Compound  Space group  System  Theory  Remark  Result
dissociative electron ionisation of an isolated CrOCl4 molecule giving neutral CrCl4, O⁺ and 2 outgoing electrons  -  -  B2GP-PLYP-D3(BJ)//ωB97X-D3(BJ)  not checked against measurements  thermochemical threshold energy at 0 K 15.96 eV
amorphous SiO2 with 4.1 OH per nm²  -  reaction [C5H13O2Si]* + Ru(tmm)(CO)3 → [C5H13O2Si]Ru(tmm)(CO)2* + CO (Ru(tmm)(CO)3 = tricarbonyl(trimethylenemethane)ruthenium) at a full inhibitor layer of trimethoxy(propyl)silane (bound by Si(nPr)(OMe)3 + H* → SiC5H13O2* + CH4O; 2.8 per nm²), 1.45 nm² cell  optB88-vdW//r²SCAN+rVV10  not checked against measurements; one patch of a glass that a learned potential made; the slab has a lower form  reaction energy (from the separated reactants to the adsorbed products) 0.90 eV
gaseous Ta(NEt)Br3  -  name: tribromo(ethylimido)tantalum  ωB97M-V//ωB97X-D3(BJ)  -  N 2p share of the orbital emptied by vertical ionization 48 %; Br 4p share of the orbital emptied by vertical ionization 25 %; Ta 5d share of the orbital emptied by vertical ionization 13 %; H 1s share of the orbital emptied by vertical ionization 9 %; C 2p share of the orbital emptied by vertical ionization 4 %; root-mean-square radius of the orbital emptied by vertical ionization 2.0 Å
dissociation of adsorbed CH3C(CH3)OH into adsorbed CH3C(CH2)OH and H on Ni(111)  -  -  RPBE//rev-vdW-DF2  not checked against measurements  reaction energy (each species adsorbed separately) -0.24 eV
gaseous Cu(acac)2  -  name: bis(acetylacetonato)copper  PBE0-D3(BJ)//ωB97X-D3(BJ)  not checked against measurements  vertical ionization energy 7.84 eV; vertical electron affinity 0.26 eV; adiabatic electron affinity 1.11 eV; anion vertical detachment energy 2.26 eV
gas-phase ion-pair formation e⁻ + GeCl3(OtBu) → GeCl3⁻ + OtBu⁺ (rearranged) + e⁻  -  -  B2GP-PLYP-D3(BJ)//ωB97X-D3(BJ)  not checked against measurements  thermochemical threshold energy at 0 K 5.83 eV
the asymmetric 51.7° grain boundary (6 -8 5)/(2 0 -1) (Σ25) in fcc Cu  -  -  r2SCAN meta-GGA  not checked against measurements  grain boundary energy 0.92 J/m²
scandium–mercury neutral-atom pair in isolation  -  lowest electronic state found, classical scattering by the repulsive part of the potential, by centre-of-mass energy  scalar-relativistic MP2  not checked against measurements  momentum-transfer cross section (at 100 eV) 4.65 Å²
C  Fd-3m  interstitial N, charge +1, C2 but nearly C2v symmetry, local vibrational mode: the 3rd highest of 3  HSE06 at r²SCAN's lattice  -  harmonic wavenumber 1439 cm-1
bare Al(111)  -  surface Al atom (bonded to 9 Al, and to C of the adsorbate; 0.1 Å above the adsorbate-free surface's top heavy atom; one of 3 alike) beside reacted CF2 (split into CF (on Al) and F (on Al)), coverage 0.91 per nm²  r²SCAN on r²SCAN+rVV10 geometries  other products may be lower  Bader charge of Al (ground state) 0.79 e; Bader charge of Al (with the core hole, counting its charge) -0.55 e
gaseous SnF4(NMe3)  -  name: tetrafluoro(trimethylamine)tin  ωB97M-V//ωB97X-D3(BJ)  -  Sn 5s share of the extra electron's orbital in the relaxed anion 41 %; F 2p share of the extra electron's orbital in the relaxed anion 26 %; Sn 5p share of the extra electron's orbital in the relaxed anion 17 %; N 2p share of the extra electron's orbital in the relaxed anion 5 %; share of the extra electron's orbital in the relaxed anion that lies outside the free atoms' occupied shells 5 %; root-mean-square radius of the extra electron's orbital in the relaxed anion 1.9 Å
amorphous InGaZnO4 generated with a cooling rate of 270 K/ps  -  O atom (bonded to 2 In, 1 Ga and 1 Zn at 1.88 to 2.36 Å), defect-free, quenched sample 7  LAK on r²SCAN geometries  such values missed their lab check; a learned potential made the glass  quadrupole coupling C_Q of ¹⁷O 2.48 MHz